DFT results

compound & system & theory & remark & result \\
\hline
bare Si(100), with buckled dimers (p(2×2)) & one impact of a neutral 25 eV F atom, incident along the normal, on a line that passes 1.79 Å from Si at the top and 0.84 Å from Si 1.4 Å below the top, slab at 0 K, depths below the host's highest atom, negative above it & r2SCAN molecular dynamics & one trajectory, not a mean & kinetic energy (KE) of the bombarding particle after 0.6 fs 26.00 eV; kinetic energy (KE) of the bombarding particle after 4.4 fs 26.55 eV; kinetic energy (KE) of the bombarding particle after 8.2 fs 27.48 eV; kinetic energy (KE) of the bombarding particle after 12 fs 28.22 eV; kinetic energy (KE) of the bombarding particle after 15.7 fs 27.54 eV; kinetic energy (KE) of the bombarding particle after 19.5 fs 24.33 eV \\
bare monoclinic HfO$_{2}$($\bar{1}$11) slab & one impact of a neutral 50 eV Kr atom, incidence ⊥ surface, O 0.80 Å off the incident axis at depth 1.2 Å, Hf 1.59 Å off it at depth 1.2 Å, slab T = 0 K, depth from the top host atom (+ below, − above) & r2SCAN molecular dynamics & one trajectory, not a mean & kinetic energy (KE) of the bombarding particle after 1.2 fs 50.04 eV; kinetic energy (KE) of the bombarding particle after 7.3 fs 50.06 eV; kinetic energy (KE) of the bombarding particle after 13.3 fs 49.86 eV; kinetic energy (KE) of the bombarding particle after 19.4 fs 48.38 eV; kinetic energy (KE) of the bombarding particle after 25.7 fs 41.50 eV; kinetic energy (KE) of the bombarding particle after 33 fs 24.75 eV \\